First-principles data

Formula; Symmetry; Method; Result
MoTi3Si3Ge; Pm; PET-MAD-S 1.6 (machine-learned potential); volume per atom 15.1 Å³ per atom
YScInN3; Cmmm; DFT (PBE); energy relative to the I4mm ordering 9.717 meV per atom